First-principles data

* C at the asymmetric 52.2° grain boundary (3 -4 0)/(2 -11 10) (Σ75) in fcc Rh, lowest arrangement found, 3.69 solute atoms per nm²: RPBE (remark: not checked against measurements) mean solute segregation energy relative to the most stable bulk Rh site (negative for binding) -0.58 eV
* rupture of the Ge–H bond in Ge(GeH3)2(OH)-H (a cluster representing germanium) on reaction with OH⁻ in aqueous medium, 3 further explicit waters, etchant at 1 mol/L, associative path: r2SCAN-D4/SMD//B3LYP-D4 (remark: this method missed its lab check; rough, as its top isn't a saddle; ωB97M-V's barriers for Ge and SiGe are far above those from measured etch rates) activation free energy at 25 °C (largest rise from the reactants or any earlier minimum) 93.5 kJ mol⁻¹, log10 of the Eyring rate constant per bond (s⁻¹) at 25 °C and 1 M etchant -3.6
* Ag on Hf's site in amorphous Hf41Si11N48, mean over sites: r2SCAN (remark: not checked against measurements; a learned potential made the glass; some hops end in hardly any well; some hops differ from the host atom's; sites were chosen for an easy hop of the host's atom) vacancy-mechanism activation energy referenced to Hf self-diffusion, ΔEm − Eb with Eb positive for attraction -1.09 eV
* gaseous CoCl2(py)⁺, cation of: dichloro(pyridine)cobalt: ωB97M-V//ωB97X-D3(BJ) spin degeneracy of the electronic ground state 5
* Mn5Si3-type pentatitanium trisilicide, averaged over orientations, single crystal with fully diffuse surfaces: r2SCAN + a Boltzmann size-effect model (remark: not checked against measurements; its bulk resistivity comes from a calculation that missed its lab check) thin-film resistivity at 295 K and 5 nm thickness 73.5 μΩ·cm, thin-film resistivity at 295 K and 10 nm thickness 61.5 μΩ·cm, thin-film resistivity at 295 K and 20 nm thickness 55.7 μΩ·cm, thin-film resistivity at 295 K and 50 nm thickness 52.5 μΩ·cm
* hexagonal IrAl3 (P6_3/mmc), iridium-on-aluminum antisite (Ir_{Al}), the 2b Al site: PBEsol + defect scattering theory (remark: not checked against measurements; the lattice has imaginary phonons in one or more functionals) direction-averaged residual resistivity per atomic percent in the dilute limit 92.9 μΩ cm per at.%
* Mo(110) (clean surface), surface Mo atom (bonded to H and 10 Mo; level with the adsorbate-free surface's top heavy atom; one of 4 alike) beside the adsorbed product of the step SiH3* → SiH2* + H* (earlier: SiH4 dissociates at its bond to H), coverage 0.89 per nm²: r2SCAN on r2SCAN+rVV10 geometries (remark: the product may have lower forms) ground-state QTAIM charge of Mo 0.08 e, final-state Bader charge of Mo, including the core-hole charge -0.36 e, difference between the highest and lowest initial-state Mo 3d5/2 shifts of like atoms 0.06 eV
* HCOO on F-precovered Ir(111) (11.6 F/nm²), 1.03 nm² cell: rev-vdW-DF2 d_min(O–Ir), adsorbate O to surface Ir 2.03 Å, O–C bond length in the adsorbate 1.27 Å, C–H bond length in the adsorbate 1.10 Å
* cubic zinc monoselenide, ruthenium-for-zinc substitution (Ru_{Zn}): r2SCAN net atomic charge of Ru from Bader analysis, defect charge state +2 0.59 e, net atomic charge of Ru from Bader analysis, defect charge state +1 0.56 e, net atomic charge of Ru from Bader analysis, defect charge state -1 0.35 e
* gaseous InH2(NEtMe)⁻, doublet, anion of: (ethylmethylamido)dihydridoindium: ωB97X-D3(BJ) Hirshfeld charge q(In) -0.04 e, Hirshfeld atomic charge of each terminal H bound to the In centre -0.22 e, stockholder (Hirshfeld) charge on the ethyl(methyl)amido ligand -0.52 e, Hirshfeld spin density on In 0.74, unpaired spin population on each terminal H of the central In from Hirshfeld analysis 0.07, Hirshfeld spin population of the ethylmethylamido group 0.13
* Si3N4 with an amorphous structure, reaction Si-N + HF → Si-F + H-N of one molecule with one Si-N bond, at the bond with the lowest transition state found: r2SCAN on r2SCAN+rVV10 geometries (remark: barely checked against measurements; a learned potential made the glass; probably about 0.2 eV too low, to judge by coupled cluster on molecules; the molecule may have easier ways to react; the attacked bond doesn't fully break) energy barrier relative to the most stable pre-reaction complex at the bond 0.30 eV
* monoclinic indium gallium zinc oxide (InGaZnO4) (P2/m), nitrogen-for-oxygen substitution (N_{O}), with its cations ordered, on the O site with 2 Ga + 2 Zn neighbours at a mean 2.03 Å, net spin 2 μB at charge +1 and 1 μB at charge 0, in a metastable form at charge +1: DD-r2SCAN (remark: one charge is never the lowest (negative U); such values missed their lab check) 0 K emission peak width (FWHM) for capture of a CBM electron by the +1 charge state 0.51 eV
* a-InGaZnO (In:Ga:Zn = 3:1:2), O atom (bonded to 1 In and 3 Zn; 2.64 Å from the defect) at interstitial H (charge -1; as H on metal; nearest metals Ga at 1.6 Å, In at 2.2 Å, Zn at 3.2 Å, Zn at 3.3 Å and Zn at 3.3 Å): HSE06 on r2SCAN geometries (remark: such values missed their lab check; a learned potential made the glass; usually not the lowest form at this charge) ¹⁷O C_Q 2.49 MHz
* step in which adsorbed NH3 and adsorbed F react to give adsorbed NH2 and adsorbed HF on Co/Si-terminated CoSi(100): harmonic transition-state theory on r2SCAN+rVV10//rev-vdW-DF2 (remark: the same calculation in rev-vdW-DF2 missed its lab check on barriers; the energy of spin polarization is rev-vdW-DF2's; the slab's lower magnetic state isn't used) log₁₀(k_−1/s⁻¹), reverse step, per site with θ = 1 for each reacting adsorbate, T = 300 °C 10.8
* a-InGaZnO (In:Ga:Zn = 2:1:2), Zn atom (neighbours O at 1.90, 2.03 and 2.06 Å; nearest metal Zn at 2.61 Å; 2.2 Å from the defect) at an O vacancy (charge +1; the missing O was bonded to 1 In, 1 Ga and 1 Zn; nearest metals In at 2.1 Å, Zn at 2.2 Å, Ga at 2.5 Å, Zn at 3.4 Å and Zn at 3.5 Å): r2SCAN (remark: a learned potential made the glass; it may ionize in a larger cell; this form is never the stable one in HSE06) site-projected s spin magnetisation (PAW sphere) 0.033 electrons, l = 1 projected spin population in the atom's PAW augmentation sphere 0.032 electrons, d spin density integrated over the atom's PAW sphere 0.009 electrons
* O adsorbed on clean W(110), coverage 4.7 nm⁻², reaction O(g) → O(surface), 0.85 nm² cell: r2SCAN+rVV10 (remark: this method missed its lab check) mean reaction energy between zero coverage and this coverage -7.36 eV
* amorphous In-Zn oxide (In:Zn = 1:1), In atom (bonded to 6 O; 3.91 Å from the defect) at an O vacancy holding two H (charge 0; as two H on metals; the missing O was bonded to 4 In; nearest metals In at 2.1 Å, In at 2.2 Å, In at 2.2 Å, In at 2.3 Å and Zn at 3.5 Å): LAK on r2SCAN geometries (remark: such values missed their lab check, which had only other elements; a learned potential made the glass) indium-115 quadrupolar coupling C_Q 198 MHz
* c-boron monoarsenide, chromium-for-boron substitution (Cr_{B}), neutral, 3 unpaired electrons, 1e20 defects/cm³: r2SCAN + T-matrix and Boltzmann transport (remark: this method missed its lab check; leaves out scattering by the defect's spin or reorientation; rough, as an atom is too loosely held to be harmonic) average inverse relaxation time for phonon-defect scattering at 1.5 THz (force-constant change ΔK only) 100 ns⁻¹, average inverse relaxation time for phonon-defect scattering at 2 THz (force-constant change ΔK only) 51 ns⁻¹, average inverse relaxation time for phonon-defect scattering at 3 THz (force-constant change ΔK only) 42 ns⁻¹, average inverse relaxation time for phonon-defect scattering at 4 THz (force-constant change ΔK only) 150 ns⁻¹, average inverse relaxation time for phonon-defect scattering at 6 THz (force-constant change ΔK only) 86 ns⁻¹, average inverse relaxation time for phonon-defect scattering at 8 THz (force-constant change ΔK only) 73 ns⁻¹
* the reaction Al(N(CH3)2)(EtCp)* → Al(EtCp)* + N(CH3)2* on Al/Ni-terminated NiAl(110): r2SCAN+rVV10//rev-vdW-DF2 (remark: the same calculation in rev-vdW-DF2 missed its lab check) intrinsic activation energy of the surface step, from the adsorbed reactant 0.73 eV
* single-atom S adsorbate on free-standing penta-PdS2 monolayer: r2SCAN+rVV10 (remark: not checked against measurements) binding energy of the free neutral atom to the sheet (positive if bound) 2.33 eV
* Ta(HBr)(NH)Br3* dissociation into Ta(NH)Br3* + HBr* on the nitrogen-terminated (10-11) surface of ε-TaN: harmonic transition-state theory on rev-vdW-DF2 (remark: this method missed its lab check on barriers) base-10 logarithm of the forward reaction rate constant in s⁻¹ at 200 °C 11.2, base-10 logarithm of the forward reaction rate constant in s⁻¹ at 300 °C 11.4, base-10 logarithm of the forward reaction rate constant in s⁻¹ at 400 °C 11.5, log₁₀(k_−1/s⁻¹), reverse step, per site with θ = 1 for each reacting adsorbate, T = 300 °C 2.5
* Al- and W-codoped o-Hf0.5Zr0.5O2 (Pca2₁), Al at 12.5% and W at 6.25% of the cation sublattice, stress-free, one quasi-random Hf13Zr13Al4W2O64 cell: r2SCAN+rVV10 Q_Bader(Al), mean 2.60 e, Q_Bader(Hf), mean 2.73 e, Q_Bader(Zr), mean 2.69 e, Q_Bader(W), mean 3.12 e, Q_Bader(O), mean -1.36 e
* chlorine incorporated in place of oxygen in an amorphous In-Ga-O network (In-to-Ga ratio of 2 to 1), at an O site originally bonded to In at 2.16 Å, In at 2.17 Å, In at 2.25 Å, In at 2.30 Å: r2SCAN (remark: a learned potential made the glass; not checked against measurements; one site in one model; may include the glass's own relaxation; in a larger cell the conduction band may take its electrons) (−/+) charge transition level below the CBM -1.36 eV
* (111)-stacked superlattice of perovskite-structured SrTiO3 and SrHfO3, 3 and 1 cation planes in turn, stress-free, space group P-1, pseudocubic axes a ≤ b ≤ c: LDA (remark: the same calculation in r2SCAN+rVV10 missed its lab check; omits the quantum motion that keeps real SrTiO3 non-polar) soft-mode frequency along the a axis 116 cm^-1, frequency of the b-polarised soft phonon 76 cm^-1, c-axis soft-mode frequency 94 cm^-1, soft-mode share of the a-axis lattice permittivity 0.61, b-axis soft-mode contribution normalized to the b-axis ionic dielectric constant 0.13, soft-mode share of the c-axis lattice permittivity 0.17
* Ga adatom on free-standing single-layer 1H-MoS2 with a 21.8° tilt boundary of 5- and 7-fold rings containing S-S bonds: RPBE on r2SCAN+rVV10 geometries (remark: not checked against measurements; assumes that the spin changes freely) activation energy for penetration of the sheet from the site where it lands 1.48 eV
* the gas-phase dissociative electron attachment e⁻ + Nb(O)Me2 → Nb(O)Me + CH3⁻: B2GP-PLYP-D3(BJ)//ωB97X-D3(BJ) (remark: not checked against measurements) 0 K thermochemical limit for the reaction 3.02 eV
* gaseous c-Si5H10⁻, doublet, anion of: cyclopentasilane: ωB97X-D3(BJ) Hirshfeld charge per SiH2 group -0.20 e, Hirshfeld spin density on each SiH2 group 0.20
* the gas-phase reaction HfCpCl3 + cyclo[NHSiH2NHSiH2] → Hf(cyclo[NSiH2NHSiH2])Cl3 + CpH, second reactant: a molecular model of a silazane ring of two Si; surface modeled: silicon nitride: ωB97M-V//ωB97X-D3(BJ) (remark: not checked against measurements; a structure keeps a stray imaginary mode) molar reaction enthalpy ΔrH at T = 298 K 67.2 kJ mol⁻¹, ΔrG(100 °C, 1 bar) 62.8 kJ mol⁻¹, ΔrG(200 °C, 1 bar) 62.4 kJ mol⁻¹, ΔrG(300 °C, 1 bar) 62.3 kJ mol⁻¹, ΔrG(400 °C, 1 bar) 62.3 kJ mol⁻¹
* W single atom + V_S(top) in free-standing 1T-SnS2 monolayer: rev-vdW-DF2 on r2SCAN+rVV10 geometries (remark: not checked against measurements; may not be converged) penetration barrier through the sheet from the most stable site 3.39 eV
* Si dangling bond with two C back-bonds and one N back-bond near the nitridated SiO2/4H-SiC(11-20) interface, 0.6 Å into the 4H-SiC from interface 1, total charge 0, reaction: Si• + H2O → Si-OH + H: LC-ωPBE (remark: one path at one site in one model; an end point may not be fully relaxed; more than one step, with one saddle converged; not checked against measurements) apparent activation energy relative to the separated neutral dangling bond and gas-phase H2O 1.18 eV
* reaction Ru(dmpd)* + O* → Ru(CH3C(CH)CHC(CH2)CH3)* + OH* on Ru(10-15), dmpd: 2,4-dimethylpentadienyl: RPBE//rev-vdW-DF2 (remark: this method puts whole depositions too far uphill) reaction energy for separately adsorbed reactants and products -0.05 eV
* amorphous HfO2 with 6.7 OH per nm², (cyclopentadienyl)tris(dimethylamido)hafnium adsorbed on a full inhibitor layer of butyltrihydroxysilane (bound by Si(nBu)(OH)3 + OH* → SiC4H11O3* + H2O; 4.2 per nm²), less one molecule per cell,, 1.19 nm² cell, gas at 10 Pa: transition-state theory on rev-vdW-DF2//r2SCAN+rVV10 (remark: not checked against measurements; one patch of a glass that a learned potential made; the reference layer relaxed to a lower form; with estimated vibrations) lg θeq for molecular adsorption at 250 °C, with no reactions considered -8.6